r2SCAN run on Y5CuGa4(101) surface (space group P4/mmm), 13.7 Å film finished: mean distance to the nearest neighbour = 2.927 Å, distance between the film's outermost nuclei = 12.80 Å, shortest distance between two atoms = 2.649 Å
rVV10 run on Sn2Pt3S2Se8 (space group P3m1), neutral Se_i, 45-atom cell finished: density of states within about 0.4 eV of the Fermi level = 0.251 states/eV per atom
PBEsol+D3(BJ) run on GeSbSe (space group C2/m), ultrathin sheet, 1 layer finished: electron affinity = 4.3 eV
MS-B86bl run on CaTi2O4 (space group Cmcm), Ag_Ca, 1 in 6 (remark: doubtful: it includes the strain energy of another functional's geometry) finished: substitution energy = 4.2 eV
PBEsol run on Ti5Pd(110) surface (space group P4/mmm), 6.1 Å film finished: density of states within about 0.2 eV of the Fermi level = 1.430 states/eV per atom
HISS run on brownmillerite-type Sr2MnGaO5, neutral Ga_i, 36-atom cell finished: net spin moment of the cell = 17 μB, largest spin moment on one atom = 3.764 μB
HSE06 run on α-TiAu, Mg_Au, 1 in 16 finished: density of states within about 0.4 eV of the Fermi level = 0.383 states/eV per atom
r2SCAN+SOC run on Ti4SbN2S (space group P-6m2), neutral C interstitial, 32-atom cell, from the pure elements finished: formation energy = 3.5 eV
r2SCAN run on La4Sn3 (space group I-43d), neutral Sn vacancy, 28-atom cell finished: mean outward shift of the defect site's first shell of neighbours = 0.064 Å, largest shift of a host atom = 0.141 Å
vdW-DF-C09 run on AgInSe2(11-20) surface (space group R3m), 4.3 Å film finished: electron affinity = 3.9 eV
rev-vdW-DF2 run on Ac2GeI2 (space group R-3m), Sn substituting for Ge, 1 in 7 finished: substitution energy = 0.3 eV
PET-OMat-S (machine-learned potential) run on Ti2TaRu4Al (space group P4/mmm), Fe_Ru, 1 in 16 finished: substitution energy = 0.7 eV